Simulation summary

Mo (Im-3m), cleavage through a sheet of As on Mo sites in the (100) plane, 2.52 As per nm² or 1 per 4 primitive cells of the plane, neutral cell, cut between atomic planes 1.58 Å apart; r²SCAN+rVV10 on r²SCAN geometries (remark: not checked against measurements; r2SCAN probably overstates the clean faces' magnetism); change in the rigid work of separation per As atom (from the pure crystal's): -2.78 eV; peak traction (in rigid separation, estimated at r2SCAN's peak opening): 39.3 GPa; relative change in the peak traction (from the pure crystal's, estimated at r2SCAN's peak opening): -11.9 %
clean GaAs(110) surface, reaction Ga(C2H5)3(g) → Ga(C2H5)2* + C2H5* (dissociative adsorption; Ga(C2H5)2 goes to the As atom and C2H5 to the Ga atom) at two top atoms that face each other across a trough (bare Ga and bare As), 1.35 nm² cell; rev-vdW-DF2//r²SCAN+rVV10 (remark: not checked against measurements); adsorption energy before reaction (negative if bound): -1.06 eV; reaction energy (from the separated reactants to the product): -1.21 eV
H loss from Ti(CH3)Cl3* to give Ti(CH2)Cl3* and H* on the Al-terminated (110) facet of Al3Ti already carrying 10.0 Cl adatoms per nm², 1.4 nm² cell; harmonic transition-state theory on rev-vdW-DF2 (remark: this method missed its lab check on clean surfaces' barriers; the layer has a lower arrangement that the search missed; the surface itself rearranges; the layer rearranges into a higher form than its reference, and a lower one may exist; may include a further rebuilding of the surface; a lower path may have been missed; may be too fast, as any rise to the separated fragments isn't counted); log10 of the reaction probability per collision from the gas (300 °C, if the layer doesn't block it): -20.4
V2AlC (P63/mmc), V_C–B complex; r2SCAN (remark: not checked against measurements); log10 of the vacancies per host atom needed to trap half of the B (100 °C): -49.8; log10 of the vacancies per host atom needed to trap half of the B (400 °C): -27.5; log10 of the vacancies per host atom needed to trap half of the B (800 °C): -17.1
the reaction IrCp(CO)2* → Ir(CO)2* + (Cp)* on Ir(111) precovered with 1.2 (Cp) per nm², 1.61 nm² cell; r²SCAN+rVV10//rev-vdW-DF2 (remark: the same calculation in rev-vdW-DF2 missed its lab check on clean surfaces' barriers; an adsorbate's ring lies on the surface, and has nearly left its metal); activation barrier from the adsorbed reactant: 0.52 eV
hydroxylated m-HfO2(-111) (2.3 terminal OH and 2.3 μ-OH per nm²), band of the bend of OH bonded to three Hf (the higher in wavenumber of 2 such; one mode per cell) at the reacting site after the step O-H* + O-MoO2Cl* → (O)2MoO2* + HCl (earlier: MoO2Cl2 binds at O-H and loses Cl as HCl), 1.3 nm² cell; rev-vdW-DF2 (remark: such values missed their lab check in r2SCAN+rVV10; other bonds also changed, which the equation doesn't show; the product may have lower forms); harmonic wavenumber: 850 cm-1
monoclinic (P21/c) HfO2 where Sc occupies 6.25% of the cation sites and H occupies 3.12% of the anion sites, stress-free, one quasi-random Hf30Sc2O62H2 cell; r²SCAN+rVV10; mean static permittivity (at fixed strain): 16.9; lowest principal static permittivity (at fixed strain): 14.1; middle principal static permittivity (at fixed strain): 17.6; highest principal static permittivity (at fixed strain): 18.9
monoclinic ZrO2 (P21/c), Ca on Zr's site next to Ta on Zr's site, charge -2, spin 1/2, about C1 symmetry, nucleus: Zr with 7 O at 2.06 to 2.27 Å, 3.43 Å from the atom with the most spin; HSE06 (remark: hardly checked against measurements for such a metal; the isotropic part is numerically unsure by about 3 MHz; the isotropic part lacks core polarization); principal ⁹¹Zr hyperfine value (smallest in size): -9.64 MHz; principal ⁹¹Zr hyperfine value (middle in size): -10.8 MHz; principal ⁹¹Zr hyperfine value (largest in size): -11.5 MHz
process SiF3(SbH2) + H2O2 → SiF3(OSbH2) + H2O in the aqueous phase, undissociated molecules at 1 mol/L in pure water, no explicit solvent; ωB97M-V/C-PCM//B3LYP-D4 (remark: checked against only a few measurements); Gibbs energy of reaction at 25 °C: -426.8 kJ/mol
B-for-Ru substitution in amorphous Ru46W28N26, mean over sites; r2SCAN (remark: not checked against measurements; a learned potential made the glass; only 2 sites gave a value); substitution energy (against bulk B and bulk Ru): -0.18 eV
gaseous ZnCl(OAc), name: (acetato)chlorozinc; G0W0@ωB97X-D3(BJ)//ωB97X-D3(BJ) (remark: not checked against measurements); binding energy of occupied level 14 (counted from the highest, with levels of like energy grouped): 19.2 eV; binding energy of occupied level 15 (counted from the highest, with levels of like energy grouped): 24.5 eV; binding energy of occupied level 16 (counted from the highest, with levels of like energy grouped): 24.8 eV; binding energy of occupied level 17 (counted from the highest, with levels of like energy grouped): 30.9 eV; binding energy of occupied level 18 (counted from the highest, with levels of like energy grouped): 33.9 eV
amorphous In-Ga-O with In:Ga = 2:1, Ga atom (neighbours O at 1.84, 1.88 and 1.92 Å; H at 1.53 Å; nearest metal In at 3.15 Å; 1.53 Å from the defect) at an O vacancy holding two H (charge 0; as two H on metals; the missing O was bonded to 1 In and 2 Ga; nearest metals Ga at 2.0 Å, Ga at 2.1 Å, In at 2.4 Å, In at 2.9 Å and Ga at 3.6 Å); r2SCAN (remark: such values missed their lab check; a learned potential made the glass); quadrupole coupling C_Q of ⁷¹Ga: -28.0 MHz; field-gradient asymmetry η: 0.57
interfacial Ge dangling bond (O₂Ge back-bonds) at the Ge(001)/GeO2 interface, structural model 2, 1.1 Å into the amorphous GeO2 from interface 1, total charge 0, reaction: Ge• + NH3 → Ge-NH2 + H; r²SCAN+rVV10 (remark: one path at one site in one model; the bonds that change differ from those named; the released atom ends up bonded, not free; a carrier stays in the bands, so the reacting atoms have another charge; not checked against measurements); forward barrier: 1.51 eV; reverse barrier: 1.06 eV; reaction energy (final less initial state): 0.45 eV
gaseous Fe(acac)3, name: tris(acetylacetonato)iron; ωB97M-V//ωB97X-D3(BJ) (remark: not checked against measurements); vertical electron affinity: 1.51 eV; anion vertical detachment energy: 2.48 eV
diamond cubic Si (Fd-3m), Sn_Si-Au_Si, charge 0, spin 1/2, about Cs symmetry, nucleus: Au with 3 Si at 2.36 to 2.40 Å and 1 Sn at 2.67 Å, part of the defect, 2.4 Å from the atom with the most spin; PBEsol on HSE06 geometries (remark: transition-metal guests' couplings missed their lab check; the orbital term is left out, and may be large); isotropic ¹⁹⁷Au hyperfine coupling a: -11.3 MHz; axial ¹⁹⁷Au hyperfine coupling b (A∥ = a + 2b): 15.3 MHz
amorphous In-Zn-O with In:Zn = 1:3, Zn atom (bonded to 4 O; 2.53 Å from the defect) at interstitial H (charge -1; as H on metal; nearest metals In at 1.8 Å, Zn at 2.5 Å, Zn at 2.6 Å, Zn at 2.7 Å and Zn at 3.2 Å); LAK on r²SCAN geometries (remark: such values missed their lab check; a learned potential made the glass; usually not the lowest form at this charge); quadrupole coupling C_Q of ⁶⁷Zn: -16.4 MHz